Calculated properties

compound	case	method	remark	initial-state indium 1s core-electron binding energy minus its mean value in the film without defects [eV]	initial-state In 1s core-level binding energy shift relative to the same atom in the defect-free structure [eV]
amorphous In-Ga-O with In:Ga = 1:5	In atom (bonded to 5 O and 1 H; to 6 O without the defect; 2.16 Å from the defect) at an O vacancy holding one H (charge +1; as H on metal; the missing O was bonded to 1 In and 2 Ga; nearest metals Ga at 1.9 Å, Ga at 2.1 Å, In at 2.2 Å, Ga at 3.6 Å and Ga at 3.6 Å)	r²SCAN	not checked against measurements; a learned potential made the glass; without the cell's charged background, about 0.2 eV higher per unit of positive charge; with the core hole its sign may differ	0.55	0.65
amorphous In-Ga-Zn-O (In:Ga:Zn = 3:2:1)	In atom (bonded to 5 O; 3.94 Å from the defect) at an O vacancy (charge +2; the missing O was bonded to 1 In and 2 Ga; nearest metals Ga at 1.7 Å, In at 2.3 Å, Ga at 2.9 Å, Ga at 3.0 Å and In at 3.5 Å)	r²SCAN	not checked against measurements; a learned potential made the glass; without the cell's charged background, about 0.2 eV higher per unit of positive charge; with the core hole its sign may differ	0.45	0.12
amorphous In-Zn-O with In:Zn = 5:1	In atom (bonded to 6 O; 3.53 Å from the defect) at interstitial H (charge -1; as a hydroxyl; nearest metals In at 2.6 Å, In at 3.0 Å, In at 3.0 Å, In at 3.3 Å and In at 3.3 Å)	r²SCAN	not checked against measurements; a learned potential made the glass; the structure isn't a minimum in HSE06; it may ionize in a larger cell; metals trap two of the electrons, and in HSE06 such forms are almost never as stable as charge +1; includes a lasting rearrangement of the glass; without the cell's charged background, about 0.2 eV higher per unit of positive charge; with the core hole its sign may differ	0.18	0.17
amorphous In-Ga-O with In:Ga = 1:1	In atom (bonded to 6 O; 2.29 Å from the defect) at an O vacancy holding one H (charge -1; as H on metal; the missing O was bonded to 1 In and 2 Ga; nearest metals Ga at 2.0 Å, Ga at 2.2 Å, In at 2.3 Å, In at 2.8 Å and In at 3.5 Å)	r²SCAN	not checked against measurements; a learned potential made the glass; metals trap two of the electrons, and in HSE06 such forms are almost never as stable as charge +1; includes a lasting rearrangement of the glass; without the cell's charged background, about 0.2 eV higher per unit of positive charge; with the core hole its sign may differ	0.29	0.24
amorphous In-Ga-O with In:Ga = 2:1	In atom (bonded to 6 O; 3.82 Å from the defect) at an O vacancy holding two H (charge +2; as one H on metal and a hydroxyl; the missing O was bonded to 2 In and 2 Ga; nearest metals Ga at 1.8 Å, Ga at 1.9 Å, In at 2.7 Å, In at 3.2 Å and Ga at 3.5 Å)	r²SCAN	not checked against measurements; a learned potential made the glass; includes a lasting rearrangement of the glass; without the cell's charged background, about 0.2 eV higher per unit of positive charge; with the core hole its sign may differ	0.12	0.34